Simulation summary

[r2SCAN+rVV10] bare alpha-quartz SiO2 (0001) with bridging-oxygen (siloxane) termination, reaction H2O → OH* + H* (dissociative adsorption), 1.44 nm² supercell (remark: the saddle covers only part of the step; charges from the smooth valence density): transition-state Bader charge of the reacting silicon atom = 3.26 e, transition-state Bader charge of the reacting hydrogen atom = 0.70 e